Simulation summary

compound	space group	case	method	remark	formation enthalpy [eV/atom]
TaRe₂	#139	-	PET-OMat-S (machine-learned potential)	-	-0.10
Ag2CoSn	Fm-3m	-	LDA	doubtful: it includes the strain energy of another functional's geometry	0.47
ZrBr₂ (zirconium dibromide)	-	atomically thin sheet	PBEsol	-	-1.51
W₂HfSi₆	#12	-	PET-OMat-S (machine-learned potential)	-	-0.32
TaSbO₅	#38	-	SevenNet-l3i5 (machine-learned potential)	-	-2.02
Fe₂AgCo	#65	-	LDA	doubtful: it includes the strain energy of another functional's geometry	0.32
Sn4S5SeTe2	Cm	-	r²SCAN	doubtful: it includes the strain energy of another functional's geometry	-0.36
ZrNbF₆	#225	-	r²SCAN	-	-3.22